First-principles data

Calculations on SiSn (Cm) with PET-OMat-S (machine-learned potential) (remark: without LO-TO splitting) yield a highest optical phonon frequency at Γ of 409 cm-1. With BLYP, we obtain for Hf2TaNbN4 (P3m1) (20% unlike-species pairs, P3m1 ordering) a density of states within about 0.4 eV of the Fermi energy of 0.268 states/eV per atom. With LDA, we obtain for MgZnPI (P3m1) (biaxially strained by -0.8% in the (0001) plane) a theoretical minimum direct band gap of 0.697 eV. With r2SCAN, we obtain for MnP-type IrSi (shear strain of +6.75% between the [100] and [010] directions) a density of states within about 0.2 eV of the Fermi energy of 0.350 states/eV per atom, a total energy per atom referenced to zero strain of 20.00 meV atom⁻¹ and a shear stress σs of 6.349 GPa.